CaLaRh2 (space group P4/mmm), neutral La vacancy, 32-atom cell, from the pure elements by DFT (r2SCAN) => energy of formation 3.89 eV
ZrAuAl2 (space group P4/mmm), neutral Au vacancy, 32-atom cell, from the pure elements by r2SCAN+D3(BJ)+SOC => energy of formation 2.73 eV
KAsS₃ (space group No. 4), neutral S_As center, pure-element reservoirs, 30-atom supercell by r2SCAN+D3(BJ)-ATM => energy of formation 1.16 eV
SrY₃Zn₄ (space group No. 123), neutral Hᵢ center, pure-element reservoirs, 32-atom supercell by r2SCAN+rVV10 => energy of formation -0.40 eV
Ba₂CaUO₆ (space group No. 14), neutral Ba_U center, pure-element reservoirs, 40-atom supercell by DFT (r2SCAN) (remark: doubtful: it includes the strain energy of another functional's geometry) => energy of formation 14.55 eV
ZrPd₃ (space group No. 221), neutral V_Zr center, 32-atom simulation cell, Pd-rich chemical potentials by DFT-PBEsol => energy of formation -0.14 eV
TiMo₃S₆Se₂ (space group No. 25), neutral V_Mo center (next to 6 S), pure-element reservoirs, 24-atom supercell by DFT (r2SCAN) (remark: doubtful: it includes the strain energy of another functional's geometry) => energy of formation 4.48 eV
Ti5InGa2 (space group I4/mcm), neutral In-on-Ti antisite (11-fold site), 32-atom cell, from the pure elements by DFT-PBEsol => energy of formation 0.48 eV
Cd6S2Se3Te (space group P3m1), neutral Cd vacancy (site 6 of 6), 48-atom cell, from the pure elements by hybrid DFT (HSE06) (remark: doubtful: it includes the strain energy of another functional's geometry) => energy of formation 4.04 eV
ZrTiTe4 (space group P2/m), neutral Te-on-Ti antisite, 24-atom cell, from the pure elements by MACE-MPA-0 (machine-learned potential) (remark: doubtful: it includes the strain energy of another functional's geometry) => energy of formation 2.60 eV
Ca₄MgAg₃ (space group No. 123), neutral Oᵢ center, pure-element reservoirs, 32-atom supercell by DFT (LDA) (remark: doubtful: it includes the strain energy of another functional's geometry) => energy of formation -5.48 eV
InGa3P2Sb2 (space group P-4m2), neutral P-on-Sb antisite, 32-atom cell, from the pure elements by DFT (LDA) (remark: doubtful: it includes the strain energy of another functional's geometry) => energy of formation -0.19 eV
Hf₄ZrS₉Se (space group No. 156), neutral Hfᵢ center, pure-element reservoirs, 60-atom supercell by rVV10 (remark: doubtful) => energy of formation -0.93 eV
Ba₂TiRuO₆ (space group No. 123), neutral V_Ru center, pure-element reservoirs, 40-atom supercell by DFT (r2SCAN) => energy of formation 3.17 eV
CdSb6S8I4 (space group P-1), neutral S interstitial, 38-atom cell, from the pure elements by optPBE-vdW (remark: doubtful: it includes the strain energy of another functional's geometry) => energy of formation 0.87 eV
Pd₅Cu₂Sb (space group No. 12), neutral V_Pd center (next to 8 Pd and 4 Sb), pure-element reservoirs, 32-atom supercell by PET-OMat-S (machine-learned potential) => energy of formation 0.58 eV
W₂Mo₁₃ (space group No. 2), neutral V_Mo center (site 5 of 7), 30-atom simulation cell, Mo-rich chemical potentials by hybrid DFT (HSE06) (remark: doubtful: it includes the strain energy of another functional's geometry) => energy of formation 3.90 eV
K₂AuAsS₄ (space group No. 11), neutral Au_As center, pure-element reservoirs, 32-atom supercell by DFT (r2SCAN) => energy of formation 3.62 eV
Ni3AgCu2Sn2 (space group P-4m2), neutral Cu-on-Sn antisite, 32-atom cell, from the pure elements by DFT-PBEsol => energy of formation 0.66 eV
Sc₃GaN (space group No. 221), neutral Ga_N center, pure-element reservoirs, 35-atom supercell by hybrid DFT (HSE06) (remark: doubtful: it includes the strain energy of another functional's geometry) => energy of formation 7.73 eV
Pd₆CuGa (space group No. 123), neutral Ga_Cu center, pure-element reservoirs, 32-atom supercell by PET-OMat-S (machine-learned potential) => energy of formation -1.49 eV
BaSn₄Sb₂ (space group No. 166), neutral V_Sn center (4-fold site), pure-element reservoirs, 28-atom supercell by DFT-PBEsol (remark: doubtful) => energy of formation -0.03 eV
ScTiAl6 (space group P4/mmm), neutral Al-on-Sc antisite, 32-atom cell, from the pure elements by PET-OMat-S (machine-learned potential) => energy of formation 2.33 eV
Ca₃La₅Se₈ (space group No. 166), neutral V_Ca center, pure-element reservoirs, 32-atom supercell by WC (remark: doubtful: it includes the strain energy of another functional's geometry) => energy of formation 2.37 eV